Simulation summary

1. Pt2Ge (P63/mmc): revTPSS computed energy gap 0.0 eV
2. In2Ga8As5Sb5 (Cm), -2% biaxial strain in the (001) plane: DFT-PBE computed energy gap 0.0 eV
3. AlB5N6 (P-6m2): DFT (LDA) computed energy gap 3.2 eV
4. GaAl2P3 (Imm2), same cell size and shape as GaAl2As3: DFT-PBE computed energy gap 1.8 eV
5. ordered SrHf0.5Zr0.5O3 (I4/m), (001) biaxial strain, ε = -0.5%: DFT (LDA) computed energy gap 3.7 eV
6. AgZr2 (Fd-3m): AM05 computed energy gap 0.0 eV
7. HgMg2SeTe2 (P3m1): PBE+D3(BJ) computed energy gap 0.6 eV
8. hexagonal close-packed Pd: revPBE computed energy gap 0.0 eV [expt.: Pd (phase not stated): band gap 0 eV (a metal, no gap)]